Computed values

| formula | space group | case | observed | theory | remark | result |
|---|---|---|---|---|---|---|
| CuW2Ta2 | I4/mmm, #139 | - | - | LDA | - | DOS near EF (about ±0.2 eV) 0.631 states/eV per atom |
| Ga2NSb | Pmc2_1, #26 | uniaxial strain ∥ [100]: +2.4%, transverse dimensions constant | - | LDA | - | DOS near EF (about ±0.2 eV) 0.189 states/eV per atom |
| NbZrC | P-62m, #189 | at the lattice parameters of ZrWC | - | r2SCAN | - | DOS near EF (about ±0.2 eV) 0.755 states/eV per atom |
| HfTiSi2 | Pmc2_1, #26 | - | - | TPSS | - | DOS near EF (about ±0.2 eV) 0.271 states/eV per atom |
| Hf3BN2 | Immm, #71 | - | - | TM | - | DOS near EF (about ±0.2 eV) 0.226 states/eV per atom |
| WNb4C2N3 | P-6m2, #187 | - | - | LDA | - | DOS near EF (about ±0.2 eV) 0.356 states/eV per atom |
| rock salt TiN | Fm-3m, #225 | +1% isotropic strain within the (001) plane | unstrained TiN (Fm-3m): plasma energy = 7 eV | LDA | - | DOS near EF (about ±0.2 eV) 0.402 states/eV per atom; average electron speed at the Fermi level 7.267 10⁵ m/s; direction-averaged ωp 7.878 eV; Drude plasma frequency for light polarized in the basal plane 7.826 eV; ħω_p,c 7.979 eV; ⟨ρλ⟩ (orientational average) 5.962 10⁻¹⁶ Ω m² |
| B2 GaCo | - | uniaxial strain ∥ [001]: +2%, transverse dimensions constant | - | LDA | doubtful: the average over energy may be far from the value at the Fermi level itself, and can even change the other way | DOS near EF (about ±0.2 eV) 0.664 states/eV per atom; average electron speed at the Fermi level 2.791 10⁵ m/s |
| VHfCSi | Pmn2_1, #31 | at the lattice parameters of HfTiCSi | - | r2SCAN | - | DOS near EF (about ±0.2 eV) 0.623 states/eV per atom |
| Zr2CS MAX phase | - | +1.5% isotropic strain within the (10-10) plane | - | revTPSS | - | DOS near EF (about ±0.2 eV) 0.213 states/eV per atom |
| Pd2Nb | Immm, #71 | - | - | r2SCAN | - | DOS near EF (about ±0.2 eV) 0.589 states/eV per atom; average electron speed at the Fermi level 5.710 10⁵ m/s |
| Mn2PtGe | P4/mmm | -1.2% uniaxial strain along [100] | - | r2SCAN | - | DOS near EF (about ±0.2 eV) 0.509 states/eV per atom; average electron speed at the Fermi level 5.022 10⁵ m/s; spin polarization around the Fermi energy 13.49 %; maximum site-projected spin moment 3.985 μB; strain energy 0.571 meV atom⁻¹; uniaxial stress σ (positive in tension) -1.135 GPa |
| V2Ti | Fd-3m, #227 | - | - | HSE06 | - | DOS near EF (about ±0.2 eV) 2.048 states/eV per atom; C11 98.42 GPa; C12 195.2 GPa; C44 -117.6 GPa |
| ZnAu2Ni | P4/mmm, #123 | - | - | WC | - | DOS near EF (about ±0.2 eV) 0.278 states/eV per atom; average electron speed at the Fermi level 5.222 10⁵ m/s |
| Al3Cu2La | P6/mmm, #191 | - | - | r2SCAN | - | DOS near EF (about ±0.2 eV) 0.280 states/eV per atom |
| rock salt ScS | - | uniaxial strain ∥ [001]: -2.25%, transverse dimensions constant | - | M06-SX | - | DOS near EF (about ±0.2 eV) 0.364 states/eV per atom; average electron speed at the Fermi level 10.68 10⁵ m/s; strain energy 10.27 meV atom⁻¹; uniaxial stress σ (positive in tension) -7.248 GPa |
| PbPdTi6 | Pm-3, #200 | - | - | HSE06 | doubtful: the average over energy may be far from the value at the Fermi level itself, and can even change the other way | DOS near EF (about ±0.2 eV) 0.268 states/eV per atom |
| Y4Si2N | I4/mmm, #139 | - | - | LDA | - | DOS near EF (about ±0.2 eV) 0.759 states/eV per atom |
| GaIn3P2Sb2 | R3m, #160 | +2.4% isotropic strain within the (0001) plane | - | SG4 | - | DOS near EF (about ±0.2 eV) 0.042 states/eV per atom; strain energy 10.78 meV atom⁻¹; average in-plane stress (tensile positive) 2.497 GPa |
| PtAuScMg | P4mm, #99 | - | - | rSCAN | - | DOS near EF (about ±0.2 eV) 0.428 states/eV per atom; average electron speed at the Fermi level 7.152 10⁵ m/s |
| RhPtMo6 | Pm-3, #200 | - | - | PBEsol | - | DOS near EF (about ±0.2 eV) 1.180 states/eV per atom; GH 100.9 GPa; VRH Young's modulus 271.0 GPa; C11 522.9 GPa; C12 170.3 GPa; C44 68.21 GPa |
| B19 AuTi | Pmma, #51 | +1% isotropic strain within the (001) plane | - | r²SCAN+rVV10 | doubtful: the average over energy may be far from the value at the Fermi level itself, and can even change the other way | DOS near EF (about ±0.2 eV) 0.747 states/eV per atom |
| BaPt4Cd | F-43m | -2% biaxial strain in the (001) plane | - | r2SCAN | - | DOS near EF (about ±0.2 eV) 0.696 states/eV per atom; strain energy 9.532 meV atom⁻¹; average in-plane stress (tensile positive) -4.069 GPa |
| YZr2N3 | P-3m1 | - | - | vdW-DF2 | - | DOS near EF (about ±0.2 eV) 0.306 states/eV per atom; GH 127.4 GPa; VRH Young's modulus 313.8 GPa; C11 355.7 GPa; C12 107.6 GPa; C13 116.6 GPa |